Calculated properties

NaTl-type LiZn (space group Fd-3m) by DFT (r2SCAN) -> ρ_calc 4.24 g cm⁻³, E_coh per atom 1.73 eV/atom, electronic density of states at the Fermi level N(E_F) 0.293 per eV per atom
monoclinic B8S15 (space group #8) by DFT (r2SCAN) -> formation energy per atom -0.5 eV/atom
cubic CaZr3As4 (space group #221) by DFT (r2SCAN) -> net magnetization 0.0 μB/atom
trigonal SrMg2Cl6 (space group #162) by r2SCANh -> formation energy per atom -2.4 eV/atom
Zn7O6Cl2 (space group P-4m2) by r2SCAN+rVV10 -> ρ_calc 5.04 g cm⁻³, decomposition energy (negative if stable) 33 meV per atom, E_coh per atom 3.68 eV/atom
cubic Cs2GeCl6 (space group #225) by DFT-LDA -> 1/α at 30.4 nm (TDDFT) 139.5 nm, 1/α at 58.4 nm (TDDFT) 10.2 nm, reflectivity at 30.4 nm (TDDFT) 0.39 %, reflectivity at 58.4 nm (TDDFT) 12.6 %, 1/e absorption depth at 30.4 nm normalised to that at 58.4 nm 13.7
monoclinic ThOBr2 (space group #11) by DFT (r2SCAN) -> high-frequency relative permittivity 3.81, lowest zone-center optical phonon frequency 60 cm^-1, frequency of the highest optical mode at the Γ point (LO–TO splitting included) 578 cm^-1, mean infrared-active phonon frequency 106 cm^-1
defect chalcopyrite CdAl2S4 (space group #82) by DFT (r2SCAN) -> ρ_calc 3.07 g cm⁻³, decomposition energy (negative if stable) -42 meV per atom, E_coh per atom 4.03 eV/atom [experiment: density = 3.06 g/cm³ (thiogallate)]
trigonal Rb6OTe2 (space group #162) by hybrid DFT (HSE06) -> computed E_gap 1.9 eV
rhombohedral TlAsF6 (space group #148) by r2SCAN+rVV10 -> net magnetization 0.0 μB/atom
ZnBe2N2 (space group P-3m1) by DFT (r2SCAN) -> net magnetization 0.0 μB/atom
hexagonal KAs4O6I (space group #191) by rev-vdW-DF2 -> formation energy per atom -1.4 eV/atom
LiCuO (space group Cmme) by DFT (r2SCAN) -> largest principal effective mass of holes 1.92 m0, energy separation between the highest and second-highest valence bands at the VBM k-point 1.13 eV
fluorite-type NbH2 (space group Fm-3m) by DFT (r2SCAN) -> formation energy per atom -0.3 eV/atom
KNaMgP (space group P4/nmm) by r2SCAN+rVV10 -> net magnetization 0.0 μB/atom
trigonal Ba(BF4)F (space group #143) by r2SCAN, of the electrons alone, at long wavelengths -> optical anisotropy Δn 0.031, optical refractive index 1.469
Sb2O2(SO4) (space group C2) by hybrid DFT (HSE06) -> computed E_g^dir 5.34 eV
monoclinic Cs2PO3 (space group #12) by DFT (r2SCAN) (remark: without LO-TO splitting) -> highest phonon wavenumber at q = 0 (without LO–TO splitting) 1038 cm^-1
rhombohedral SrZrB2O6 (space group #148), temperature: 300 by Boltzmann equation in PET-MAD (on a structure that the potential relaxed and DFT didn't) -> direction-averaged lattice thermal conductivity at 300 K from the phonon BTE with a machine-learning interatomic potential 4.40 W m-1 K-1, κ_ph at 300 K along the most thermally conductive direction, from the BTE using a machine learning potential (MLP) 4.50 W m-1 K-1, lowest directional lattice thermal conductivity at 300 K from the Boltzmann transport equation with a machine-learning interatomic potential 4.30 W m-1 K-1, ratio of κ_L along the most conductive direction to that along the least conductive at 300 K (Boltzmann transport, ML interatomic potential) 1.07, orientation-averaged phonon thermal conductivity at 300 K excluding phonon-isotope scattering (BTE with MLIP force constants) 4.50 W m-1 K-1, average phonon linewidth-to-frequency ratio at 300 K from the Boltzmann transport equation with a machine-learned interatomic potential 2.4 %
monoclinic MgP2O6 (space group #15), temperature: 300 by Boltzmann equation in r2SCAN -> directionally averaged lattice thermal conductivity κ_L at 300 K from the r2SCAN phonon BTE 7.42 W m-1 K-1, lattice thermal conductivity along the least conductive direction at 300 K (r2SCAN) 4.91 W m-1 K-1, lattice thermal conductivity anisotropy κ_max/κ_min at 300 K (r2SCAN) 2.5, mean relative phonon linewidth at 300 K (r2SCAN) 1.3 %, r2SCAN BTE coherent share of κ_lat at 300 K 6 %
tetragonal CoNbO4 (space group #109) by r2SCAN+U -> net magnetization 0.0 μB/atom
tetragonal LiGa2SbSe2 (space group #119) by hybrid DFT (HSE06) -> computed E_g^dir 0.90 eV
monoclinic In2Ge2O7 by r2SCAN+rVV10 -> net magnetization 0.0 μB/atom
hexagonal Sr7H12Br2 (space group #174) by DFT (r2SCAN) -> d_h 0.0 pC/N, maximum shear-mode piezoelectric charge coefficient 4.7 pC/N, maximum thickness-shear electromechanical coupling coefficient k² 0.7 %